Calculated properties

1. monoclinic HfO2 (P21/c), Ti on Hf's site next to interstitial N, net spin 1 μB at charge 0 and 0 μB at charge -1: DD-r²SCAN (remark: one charge is never the lowest (negative U); the host also self-traps holes; from an extrapolated curve; such barriers missed their lab check, and real ones can be far lower) classical hole trapping barrier from configuration-coordinate potential energy curves, defect charge -1 before capture 0.48 eV
2. silicon, Al_{Si}–Pt_{Si} pair, spin-polarized, total moment 1 μB at charge state 0 and 0 μB at charge state -1: HSE06 (remark: the spin is unsure; from an extrapolated curve; such barriers missed their lab check, and real ones can be far lower) classical e⁻ capture barrier (CCD curve crossing, q_initial = 0) 0.17 eV
3. 4H-silicon carbide, C_{i}–C_{i} pair, spin-polarized, total moment 1 μB at charge state +1 and 0 μB at charge state 0: HSE06 (remark: such barriers missed their lab check, and real ones can be far lower) classical e⁻ capture barrier (CCD curve crossing, q_initial = +1) 1.73 eV, Marcus barrier for electron capture in charge state +1 1.95 eV, activation barrier for capture of a hole at charge 0, Marcus model 0.03 eV
4. sapphire (aluminium oxide), Sn_{Al} center, spin-polarized, total moment 1 μB at charge state 0 and 0 μB at charge state -1: r2SCAN (remark: one charge is never the lowest (negative U); such barriers missed their lab check, and real ones can be far lower) classical e⁻ capture barrier (CCD curve crossing, q_initial = 0) 0.09 eV, Marcus barrier for electron capture in charge state 0 0.08 eV, activation barrier for capture of a hole at charge -1, Marcus model 2.07 eV
5. beta-gallia, Sr_{Ga} center, Ga site with 6 O ligands, mean bond length 2.00 Å, net spin moment 1 μB when the charge is 0 and 0 μB when it is -1: HSE06 (remark: the same atoms are lower as another defect; the carrier changes its orbital on the way; such barriers missed their lab check, and real ones can be far lower) classical e⁻ capture barrier (CCD curve crossing, q_initial = 0) 0.46 eV, Marcus barrier for electron capture in charge state 0 0.99 eV
6. rutile titania, Tc_{Ti} center, spin-polarized, total moment 2 μB at charge state +1 and 3 μB at charge state 0: r2SCAN (remark: depends on the cell's size; such barriers missed their lab check, and real ones can be far lower) classical e⁻ capture barrier (CCD curve crossing, q_initial = +1) 0.09 eV, Marcus barrier for electron capture in charge state +1 0.10 eV
7. monoclinic zirconium oxide (P2_1/c, no. 14), Ba_{Zr} center, spin-polarized, total moment 0 μB at charge state 0 and 1 μB at charge state -1: HSE06 (remark: one charge is never the lowest (negative U); from an extrapolated curve; such barriers missed their lab check, and real ones can be far lower) classical e⁻ capture barrier (CCD curve crossing, q_initial = 0) 0.01 eV, Marcus barrier for electron capture in charge state 0 0.01 eV